near-interfacial V_O center in the Al2O3 (amorphous)/β-Ga2O3(-201) stack, β-Ga2O3 side of interface 1, 6.0 Å deep, site bound to 4 Ga atoms by HISS (remark: one site in one model; a metastable level in HSE06; the same calculation in HSE06 missed its lab check) -> transition level above valence band of β-Ga2O3 (+2/+1) 4.33 eV, transition level above valence band of β-Ga2O3 (+1/0) 3.60 eV
near-interfacial V_O center in the SiO2 (amorphous)/β-Ga2O3(-201) stack, distance to interface 2 = 1.3 Å, in a-SiO2, Si coordination number 2 by hybrid DFT (HSE06) (remark: one site in one model; this method missed its lab check) -> transition level above valence band of β-Ga2O3 (+2/0) 3.31 eV, transition level below conduction band of β-Ga2O3 (+2/0) 0.89 eV, transition level above valence band of amorphous SiO2 (+2/0) 3.70 eV, transition level below conduction band of amorphous SiO2 (+2/0) 3.77 eV